Computed values

| Compound | Space group | Method | Remark | Result |
|---|---|---|---|---|
| B1 C1 Ta2 | No. 63 | DFT (r2SCAN) | - | calculated E<sub>gap</sub> 0.00 eV |
| AcOF | F-43m | r2SCAN+rVV10 | - | k²_max (thickness-shear mode) 8.4 %; largest transverse piezoelectric stress coefficient e<sub>31</sub>,f of a film clamped in plane 0.88 C/m2; (e<sub>31</sub>,f²/ε)_max 6.6 GPa |
| calcium zinc oxysulfide | No. 186 | DFT (r2SCAN) | - | ΔH<sub>f</sub> -2.10 eV atom⁻¹ |
| Al2 Fe3 Si3 | No. 2 | DFT (r2SCAN) | - | ΔH<sub>f</sub> -0.29 eV atom⁻¹ |
| Dy3 Fe1 Si2 | No. 62 | DFT (r2SCAN) | - | volume per atom 21.9 A^3/atom |
| H1 O1 Sm1 | No. 129 | DFT (r2SCAN) | - | shear modulus μ 65 GPa; E-modulus 166 GPa |
| H6 Mg2 Sr1 | No. 123 | r2SCAN+rVV10 | the crystal is unstable | ΔE for H<sub>2</sub> release 0.78 eV per molecule |
| As2 O2 Sr2 Zn3 | No. 139 | DFT (r2SCAN) | - | ΔH<sub>f</sub> -1.49 eV atom⁻¹ |
| O17 Ra8 Sb4 | No. 8 | G₀W₀@r2SCAN | - | minimum over k of E<sub>c</sub>(k) − E<sub>v</sub>(k) in r2SCAN-based G0W0 4.11 eV; E<sub>g</sub>,dir − E<sub>g</sub> (G0W0 on r2SCAN) 0.35 eV |
| In3 Mn1 | No. 136 | DFT (r2SCAN) | - | volume per atom 23.4 A^3/atom |
| potassium tetrafluoroferrate(III) | No. 63 | PBEsol+DMFT at 600 K | - | fractional character of one magnetic ion type at the poorer band-gap edge from DMFT 51 % |
| Ti6MoCo5 | Immm | DFT (r2SCAN) | - | magnetic moment 0.25 μB/atom |